DFT results

## trigonal ordered Mg0.5Zn0.5Se [P3m1], (11-20)-oriented surface, 6.2 Å thick film
PBE results
average nearest-neighbour interatomic distance: 2.461 angstrom
film thickness measured between the outermost atomic centers: 4.514 angstrom
minimum distance between any two atoms: 2.393 angstrom

## trigonal TaWSSe3 [P3m1], vanadium substituting for tantalum, substituted fraction x = 1/4
PBE+D3(BJ) results
electronic DOS in a window of about ±0.4 eV centered on the Fermi energy: 0.350 states/eV per atom
DOS spin polarization near EF: -7.08 %
net magnetic moment of the simulation cell (spin only): 1.708 μB
maximum local spin moment: 0.903 μB

## IrSi2 [Fm-3m], (111) surface, 13.1 Å film
PBEsol results
electronic DOS in a window of about ±0.2 eV centered on the Fermi energy: 0.459 states/eV per atom

## hexagonal InGaBN3 [P63/m]
LDA results
electron band mass: 0.38 m_0

## tetragonal Ca2CrMoO8 [I-4m2]
PBE results
remark: doubtful
electron band mass: 1.92 m_0

## zinc-blende AlAs [F-43m], neutral vacancy on the aluminum sublattice (V_{Al}), 32-atom supercell, Al-rich conditions
PBEsol results
formation enthalpy: 4.16 eV

## cubic ordered Fe3Al0.5In0.5C [Fm-3m]
PBE results
electronic DOS in a window of about ±0.4 eV centered on the Fermi energy: 0.948 states/eV per atom
DOS spin polarization near EF: -39.24 %
maximum local spin moment: 1.097 μB

## MnZn5Se6 [Pmm2], Bi substituting for Se (site 4 of 4), 1 in 12
PBE results
lattice parameter a: 4.042 angstrom
b-axis length: 12.40 angstrom
cell parameter along the c axis: 5.798 angstrom
mean dopant-site bond length (CN = 4): 2.702 angstrom
relative change in volume per atom: 1.785 %

## α-quartz SiO2, (0001)-oriented surface, 9.1 Å thick film
PBE results
CBM depth below vacuum: 4.20 eV
observed: SiO2 (amorphous): electron affinity 0.9 eV (300 K, approximate)

## CuPt-type In0.5Ga0.5As, (11-20)-oriented surface, 8.4 Å thick film
PBEsol results
CBM depth below vacuum: 4.08 eV

## D019 NbCo3
LDA results
electronic DOS in a window of about ±0.2 eV centered on the Fermi energy: 1.037 states/eV per atom

## diamond-cubic Ge [Fd-3m], (111) surface, 9.9 Å film, hydrogen-capped
LDA results
E_surf with the bulk solid and H2 molecules as reference states: 0.169 J m-2